Computed values

Formula & Symmetry & Case & Theory & Remark & Result \\
\hline
Sr2Bi2O5 & P21/m & Bi vacancy, site 2e at 0.62 0.25 0.04 & HSE06 hybrid DFT & - & transition level above valence band (+3/+1) 0.24 eV; transition level below conduction band (+3/+1) 2.97 eV; transition level above valence band (+1/0) 1.20 eV; transition level below conduction band (+1/0) 2.02 eV; transition level above valence band (0/-1) 1.74 eV; transition level below conduction band (0/-1) 1.47 eV \\
ordered AlSb0.75As0.25 & P-43m & V_As defect, at the chemical potential limit most favorable to the defect & r2SCAN+rVV10 with HSE06 band edges & further charges may be stable & formation energy with Fermi level at valence band top (charge -3) 7.02 eV \\
Cd8Te7Se & F-43m & N on Te's site, site 4a at 0 0 0 & r2SCAN+rVV10 with HSE06 band edges & - & transition level above valence band (0/-1) 0.08 eV; transition level below conduction band (0/-1) 1.32 eV \\
C54 titanium digermanide & Fddd & isolated Ta solute atom & r2SCAN meta-GGA & it replaces Ti & heat of solution at saturation 0.12 eV; change of volume 0.4 Å³ per solute atom \\